| crystal | symmetry | system | theory | remark | result |
|---|---|---|---|---|---|
| tetragonal CsMnAs | P4/nmm, tetragonal | V_{Cs}× defect, 24-atom simulation cell | DFT (PBEsol) | - | mean outward relaxation of the nearest neighbours around the defect 0.000 Å; maximum displacement of a host atom from its unrelaxed position 0.035 Å |
| hexagonal CePt₄B | P6/mmm, hexagonal | V_{Ce}× defect (18-fold site), 36-atom simulation cell | DFT (PBEsol) | - | mean outward relaxation of the nearest neighbours around the defect -0.011 Å; maximum displacement of a host atom from its unrelaxed position 0.162 Å |
| cubic Zr₃InB | Pm3̄m, cubic | V_{Zr}× defect, 35-atom simulation cell | r2SCAN meta-GGA | - | mean outward relaxation of the nearest neighbours around the defect -0.007 Å; maximum displacement of a host atom from its unrelaxed position 0.215 Å |
| TiMo7 | P4/mmm | neutral Ti-on-Mo antisite (site 4 of 4), 32-atom cell | r2SCAN meta-GGA | - | mean outward relaxation of the nearest neighbours around the defect 0.021 Å; maximum displacement of a host atom from its unrelaxed position 0.030 Å |
| cubic YScPd₂ | Fm3̄m, cubic | Y_{Sc}× defect, 32-atom simulation cell | r2SCAN meta-GGA | - | mean outward relaxation of the nearest neighbours around the defect 0.071 Å; maximum displacement of a host atom from its unrelaxed position 0.071 Å |
| monoclinic Rh₃PtGa₂ | P2/m, monoclinic | Ga_{Pt}× defect, 24-atom simulation cell | r2SCAN meta-GGA | - | mean outward relaxation of the nearest neighbours around the defect -0.015 Å; maximum displacement of a host atom from its unrelaxed position 0.084 Å |
| trigonal Zr₆RuBi₂ | P31m, trigonal | Zr_{Bi}× defect, 27-atom simulation cell | r2SCAN meta-GGA | - | mean outward relaxation of the nearest neighbours around the defect 0.023 Å; maximum displacement of a host atom from its unrelaxed position 0.186 Å |
| Hf3V8Mo | Cm | neutral Hf vacancy (next to 3 Hf, 1 Mo and 12 V), 36-atom cell | r2SCAN meta-GGA | - | mean outward relaxation of the nearest neighbours around the defect 0.087 Å; maximum displacement of a host atom from its unrelaxed position 0.218 Å |
| monoclinic SnGe₇Se₃Te₅ | Pm, monoclinic | V_{Ge}× defect (site 1 of 7), 32-atom simulation cell | r2SCAN meta-GGA | - | mean outward relaxation of the nearest neighbours around the defect 0.084 Å; maximum displacement of a host atom from its unrelaxed position 0.391 Å |
| cubic TaNi₇ | Fm3̄m, cubic | Ni_{Ta}× defect, 32-atom simulation cell | r2SCAN meta-GGA | - | mean outward relaxation of the nearest neighbours around the defect -0.043 Å; maximum displacement of a host atom from its unrelaxed position 0.043 Å |
| tetragonal Hf₂VAuC | P4/mmm, tetragonal | Au_{V}× defect, 30-atom simulation cell | r2SCAN meta-GGA | - | mean outward relaxation of the nearest neighbours around the defect 0.072 Å; maximum displacement of a host atom from its unrelaxed position 0.072 Å |
| monoclinic CdZn₄SeTe₄ | Cm, monoclinic | V_{Zn}× defect (site 1 of 4), 30-atom simulation cell | DFT (PBEsol) | - | mean outward relaxation of the nearest neighbours around the defect -0.175 Å; maximum displacement of a host atom from its unrelaxed position 0.196 Å |
| monoclinic SnSi₆ | C2/m, monoclinic | V_{Si}× defect (site 2 of 6), 42-atom simulation cell | r2SCAN meta-GGA | - | mean outward relaxation of the nearest neighbours around the defect -0.235 Å; maximum displacement of a host atom from its unrelaxed position 0.449 Å |
| tetragonal Ca₂ScPd₄Ge₃ | P4̄m2, tetragonal | Ge_{Pd}× defect (site 1 of 3), 30-atom simulation cell | r2SCAN meta-GGA | - | mean outward relaxation of the nearest neighbours around the defect 0.059 Å; maximum displacement of a host atom from its unrelaxed position 0.063 Å |
| Mg2CdZn4O7 | Cm | neutral Mg vacancy (site 1 of 2), 28-atom cell | r2SCAN meta-GGA | - | mean outward relaxation of the nearest neighbours around the defect 0.319 Å; maximum displacement of a host atom from its unrelaxed position 0.407 Å |
| trigonal Hg₂Zn₄SeTe₅ | P3m1, trigonal | V_{Te}× defect (site 3 of 5), 36-atom simulation cell | r2SCAN meta-GGA | doubtful: the cell, or its vacuum, may be too small for this result | mean outward relaxation of the nearest neighbours around the defect -0.159 Å; maximum displacement of a host atom from its unrelaxed position 2.377 Å |
| monoclinic IrPt₃Ge₄ | Pm, monoclinic | V_{Pt}× defect (site 2 of 3), 32-atom simulation cell | r2SCAN meta-GGA | - | mean outward relaxation of the nearest neighbours around the defect -0.068 Å; maximum displacement of a host atom from its unrelaxed position 0.159 Å |
| Ti3Al3Si2C4 | P-3m1 | neutral Al-on-Ti antisite (6-fold site), 48-atom cell | r2SCAN meta-GGA | - | mean outward relaxation of the nearest neighbours around the defect 0.004 Å |
| monoclinic Y₆RhZn | C2/m, monoclinic | V_{Rh}× defect, 32-atom simulation cell | r2SCAN meta-GGA | - | mean outward relaxation of the nearest neighbours around the defect 0.054 Å; maximum displacement of a host atom from its unrelaxed position 0.056 Å |
| tetragonal Mo₆CoPt | P4/mmm, tetragonal | V_{Co}× defect, 32-atom simulation cell | r2SCAN meta-GGA | - | mean outward relaxation of the nearest neighbours around the defect 0.006 Å; maximum displacement of a host atom from its unrelaxed position 0.030 Å |
| InAl5N4As2 | R3 | neutral As vacancy (next to 4 Al), 48-atom cell | r2SCAN meta-GGA | - | mean outward relaxation of the nearest neighbours around the defect -0.010 Å; maximum displacement of a host atom from its unrelaxed position 0.963 Å |
| tetragonal Sr₂Pd₄GeAs₃ | P4̄m2, tetragonal | V_{As}× defect (4-fold site), 30-atom simulation cell | r2SCAN meta-GGA | - | mean outward relaxation of the nearest neighbours around the defect -0.017 Å; maximum displacement of a host atom from its unrelaxed position 0.090 Å |
| cubic Rh₇Co | Fm3̄m, cubic | V_{Co}× defect, 32-atom simulation cell | r2SCAN meta-GGA | not the ground state | mean outward relaxation of the nearest neighbours around the defect -0.011 Å; maximum displacement of a host atom from its unrelaxed position 0.011 Å |
| MoSi | P4/nmm | neutral Mo vacancy, 32-atom cell | r2SCAN meta-GGA | - | mean outward relaxation of the nearest neighbours around the defect -0.034 Å; maximum displacement of a host atom from its unrelaxed position 0.128 Å |
| In3GaTe4 | Cmmm | neutral Te-on-Ga antisite, 32-atom cell | r2SCAN meta-GGA | - | mean outward relaxation of the nearest neighbours around the defect 0.107 Å; maximum displacement of a host atom from its unrelaxed position 0.209 Å |
| rhombohedral Pt₂BiSe₃ | R3̄m, rhombohedral | V_{Pt}× defect (6-fold site), 48-atom simulation cell | r2SCAN+D3(BJ) | - | mean outward relaxation of the nearest neighbours around the defect 0.409 Å; maximum displacement of a host atom from its unrelaxed position 1.327 Å |
| monoclinic Sn₃Ge₄ | Cm, monoclinic | V_{Ge}× defect (site 2 of 8), 42-atom simulation cell | r2SCAN meta-GGA | - | mean outward relaxation of the nearest neighbours around the defect -0.432 Å; maximum displacement of a host atom from its unrelaxed position 0.700 Å |
| monoclinic Ga₃Al₄P₃Sb₄ | Cm, monoclinic | V_{Sb}× defect (site 1 of 4), 42-atom simulation cell | DFT (PBEsol) | - | mean outward relaxation of the nearest neighbours around the defect -0.531 Å; maximum displacement of a host atom from its unrelaxed position 0.875 Å |
| rhombohedral Y₆ScAlN₈ | R3̄m, rhombohedral | Al_{N}× defect (site 2 of 4), 48-atom simulation cell | r2SCAN meta-GGA | - | mean outward relaxation of the nearest neighbours around the defect 0.256 Å; maximum displacement of a host atom from its unrelaxed position 0.268 Å |
| tetragonal Sc₄RuAg | P4/mmm, tetragonal | Ag_{Sc}× defect (next to 4 Ag and 9 Sc), 24-atom simulation cell | r2SCAN meta-GGA | - | mean outward relaxation of the nearest neighbours around the defect -0.053 Å; maximum displacement of a host atom from its unrelaxed position 0.286 Å |
| tetragonal Zr₈CN₇ | P4/mmm, tetragonal | V_{N}× defect (site 2 of 4), 32-atom simulation cell | r2SCAN meta-GGA | - | mean outward relaxation of the nearest neighbours around the defect 0.045 Å; maximum displacement of a host atom from its unrelaxed position 0.068 Å |
| monoclinic Cd₄HgS₃Te₂ | Cm, monoclinic | V_{Cd}× defect (next to 3 S and 1 Te), 30-atom simulation cell | r2SCAN meta-GGA | - | mean outward relaxation of the nearest neighbours around the defect -0.062 Å; maximum displacement of a host atom from its unrelaxed position 0.377 Å |